First-principles data

## Cr2Nb3 (space group #123), fixed W3Cr2 cell
r2SCAN results
near-Fermi-level density of states (DOS, window half-width ≈ 0.2 eV): 0.822 states/eV per atom

## Fe4EuCaSi4 (space group #65), under biaxial strain of -3% in the (010) plane
AM05+U results
near-Fermi-level density of states (DOS, window half-width ≈ 0.2 eV): 0.923 states/eV per atom
spin polarization ratio near the Fermi energy: -41.69 %
highest spin moment of any atom: 6.641 μB

## Pb2CSn (space group #40)
rev-vdW-DF2 results
near-Fermi-level density of states (DOS, window half-width ≈ 0.2 eV): 0.330 states/eV per atom

## Pb4Au3Ba2As (space group #115), fixed Ba2Au3Sn4As cell
r²SCAN+SOC results
near-Fermi-level density of states (DOS, window half-width ≈ 0.2 eV): 0.389 states/eV per atom